Computed values

## tetragonal MnNi2 [I41/amd, tetragonal]
r²SCAN results
ε_misfit on Si(111) (best simple lattice match): 10.0 %

## P-3m1 BaMg2Sb2(0001) on P-3m1 HfSe2(0001)
r2SCAN+rVV10 with HSE06 band edges results
valence band offset of BaMg2Sb2 with respect to HfSe2: 0.730 eV
conduction band offset of BaMg2Sb2 with respect to HfSe2: 0.897 eV

## rhombohedral CuInO2(01-12) covered by zinc-blende AlSb(110)
r2SCAN+rVV10 results
W_sep: 1.56 J m-2
shortest interatomic distance across the interface: 1.82 Å
interface dipole (ID): 0.808 eV

## orthorhombic SrCaSi(100) on top of cubic SiC2N4(100), lattice match 2
r2SCAN+rVV10 with HSE06 band edges results
valence band offset of SrCaSi with respect to SiC2N4: 3.34 eV
conduction band offset of SrCaSi with respect to SiC2N4: -1.38 eV

## Pm-3m SmRh(100) on C2/m Gd3BiO3(20-1)
r2SCAN+rVV10 results
remark: this method failed a lab check: work of separation
W_sep: 2.85 J m-2

## a-Hf0.9Be0.1O1.9/GaN interface
r2SCAN with hybrid band edges results
remark: a learned potential made the glass
ΔEv (barrier for holes): 1.08 eV

## orthorhombic BaCl2(100) on top of cubic Si(111)
r2SCAN+rVV10 with HSE06 band edges results
valence band offset of BaCl2 with respect to Si: -4.00 eV
conduction band offset of BaCl2 with respect to Si: 1.14 eV

## fcc Cu(100) on tetragonal ZnGa2Se4(100)
r2SCAN+rVV10 with HSE06 band edges results
remark: this method failed a lab check: a barrier's change between two metals on one substrate
barrier height ΦBn: 1.31 eV
barrier height ΦBp: 1.11 eV

## trigonal Ge2Sb2Te5(0001) covered by wurtz-stannite Cu2ZnSiS4(010)
r2SCAN+rVV10 results
W_sep: 0.285 J m-2
shortest interatomic distance across the interface: 3.50 Å
interface dipole (ID): 0.0623 eV

## Au(111)/LaAlO3(10−10)
r2SCAN+rVV10 results
separation between the metal and substrate slabs: 1.93 Å

## trigonal Ra2CaO3 [P-3m1, trigonal]
r²SCAN results
E_form: -2.63 eV/atom

## trigonal La2O3(0001) covered by hexagonal Hf(0001)
r2SCAN+rVV10 results
shortest interatomic distance across the interface: 2.08 Å
interface dipole (ID): 2.41 eV

## Pd on a BeTe(110) substrate
r²SCAN results
γ_int: -0.473 J m-2

## TiNBr on SnS2
r2SCAN+rVV10 with HSE06 band edges results
conduction band offset of TiNBr with respect to SnS2: -0.422 eV

## orthorhombic Ni2Rh [Cmcm, orthorhombic]
r2SCAN+rVV10 results
work of adhesion Wad on MgO(001) (r2SCAN+rVV10): 1.57 J m-2
specific interfacial energy σ with the (001) face of MgO calculated using r2SCAN+rVV10: 2.60 J m-2
Wad/W_coh with MgO(001) (r²SCAN+rVV10): 0.27

## 1T'-MoTe2(001) on tetragonal AlGaAs2(100) [zincblende (110)]
r2SCAN+rVV10 with HSE06 band edges results
remark: this method failed a lab check: a barrier's change between two metals on one substrate
barrier height ΦBn: 1.12 eV
barrier height ΦBp: 0.632 eV

## cubic BaSnO3(100) covered by cubic CuBr(110), lattice match 3
r2SCAN+rVV10 results
W_sep: 0.629 J m-2
shortest interatomic distance across the interface: 1.92 Å
interface dipole (ID): 0.608 eV

## fcc Pd(110) on orthorhombic Bi2O2S(021)
r2SCAN+rVV10 with HSE06 band edges results
remark: this method failed a lab check: a barrier's change between two metals on one substrate
barrier height ΦBn: -0.0301 eV
barrier height ΦBp: 1.37 eV

## trigonal Mg4Ta2O9(0001) covered by tetragonal CrO2(101)
r2SCAN+rVV10 results
remark: this method failed a lab check: work of separation
W_sep: 0.918 J m-2

## fcc Au(111) on rhombohedral Ba3Nb2O8(0001)
r2SCAN+rVV10 with HSE06 band edges results
remark: this method failed a lab check: a barrier's change between two metals on one substrate
barrier height ΦBn: 4.16 eV
barrier height ΦBp: 2.03 eV

## Ru3Hf/a-SiO2
r2SCAN with HSE06 band edges results
remark: a learned potential made the glass; doubtful
barrier height ΦBp: 4.95 eV

## Pnma BiCuS2(001) on Cmcm BaZnOS(010)
r2SCAN+rVV10 results
W_sep: 0.769 J m-2
shortest interatomic distance across the interface: 2.31 Å
interface dipole (ID): 0.776 eV

## monoclinic ZrSe3(001) covered by TaN(10-11) (P-62m)
r2SCAN+rVV10 results
remark: this method failed a lab check: work of separation
W_sep: 1.20 J m-2

## monoclinic LuNbO4(110) covered by cubic TaC(100)
r2SCAN+rVV10 results
shortest interatomic distance across the interface: 2.20 Å
interface dipole (ID): 1.26 eV